Ba<sub>2</sub>LaCoO<sub>6</sub> (Fm-3m) by MACE-MPA-0 (machine-learned potential) (remark: without LO-TO splitting) → top zone-centre optical mode 545 cm⁻¹
Rh<sub>4</sub>CuAl<sub>5</sub> (P4/mmm), +2.4% equibiaxial strain in (001) by BLYP (remark: doubtful) → density of states N(E) averaged over approximately E<sub>F</sub> ± 0.2 eV 0.412 states/eV per atom
Cs3FeS4 (I4/mmm) by r²SCAN (remark: not the ground state; doubtful: two programs disagree under PBEsol) → largest single-site spin moment (m<sub>max</sub>) 3.137 μ_B
TaNb<sub>2</sub>Cr<sub>2</sub>N<sub>5</sub> (Imm2) by MACE-MPA-0 (machine-learned potential) → atomic volume 10.1 Å3/atom